Calculated properties

According to one-shot HSE06 on r2SCAN+rVV10 orbitals and geometries, a free-standing (001) film of 6 cation layers cut from monoclinic (P21/c) HfO2 (at +3% biaxial strain, bare) (remark: this method missed its lab check; the k-mesh can miss a band edge) has a depth of the bulk valence band maximum below the average of the two surface vacuum levels of 8.29 eV.
At the one-shot HSE06 on r2SCAN+rVV10 orbitals and geometries level, a polar o-phase (Pca21) ZrO2 (111) film with 2 layers of metal ions and vacuum on both sides (bulk P ∥ c, 1×2 cell, 1 × (O²⁻ addition at the +P face, O²⁻ removal at the −P face) per 92 Å² cell, ±P as cut) (remark: not checked against measurements; the film left that phase as it relaxed, and what it became depends on the search; the k-mesh can miss a band edge) shows a surface ionization energy at the positive end of the polarization of 7.87 eV, an ionisation energy at the polarisation's negative face of 7.84 eV, an electron affinity of the positive polar surface of 2.38 eV, an EA (negative polar face) of 2.34 eV and a calculated Eg (counting any surface states) of 5.49 eV.